Crystal & Space group & System & Theory & Remark & Result \\
\hline
monoclinic NiTa2Si2 & C2/m & (001) surface plane, film thickness 8.0 Å & PBEsol+DMFT & - & largest persistent d-electron local moment in the paramagnet 0.022 Bohr magnetons; maximum equal-time d-shell moment 0.983 Bohr magnetons; effective mass enhancement 1.037 \\
orthorhombic Ge2Si2C & Imm2 & (100) surface plane, film thickness 5.4 Å & DFT (PBEsol) & - & surface formation energy 1.15 J/m2 \\
mu-Fe7Ta6 & - & (10-11) surface plane, film thickness 8.2 Å & r2SCAN meta-GGA & - & vacuum work function 4.18 eV \\
orthorhombic Bi3Ag4Ba2Sb & C222 & point defect Pb_Bi (5-fold site), on 1 of 9 sublattice sites & DFT (PBEsol) & - & near-Fermi-level density of states (DOS, window half-width ≈ 0.4 eV) 0.371 states/eV per atom \\
tetragonal Hf7C2N5 & I4/mmm & - & r2SCAN meta-GGA & - & near-Fermi-level density of states (DOS, window half-width ≈ 0.4 eV) 0.237 states/eV per atom \\
Nb8V2Mo & C2/m & (001) surface, 10.6 Å film & DFT (PBEsol) & - & surface formation energy 2.77 J/m2 \\
orthorhombic VNbSi & Pnma & (001) surface plane, film thickness 3.9 Å & HSEsol & doubtful: it includes the strain energy of another functional's geometry & surface formation energy 3.22 J/m2 \\
monoclinic VScP2O8 & C2/m & - & TASK & - & max. atomic spin moment m_s 1.991 Bohr magnetons \\
ferroelectric LiNbO3 & R3c & neutral Li-on-Nb antisite, 40-atom cell, from the pure elements & SevenNet-0 (machine-learned potential) & - & energy of formation 10.89 eV \\
SrLaPd2As2 & P-3m1 & K substituting for Sr, 1 in 4 & SevenNet-l3i5 (machine-learned potential) & - & substitutional energy 1.80 eV \\
Sc5ZrAu4 & P4/mmm & Ag substituting for Au (site 2 of 2), 1 in 16 & DFT (PBEsol) & - & substitutional energy 0.97 eV \\
GdDyV2O8 & I-4m2 & - & HSE06 hybrid DFT & - & net spin moment 1.00 μ_B/atom \\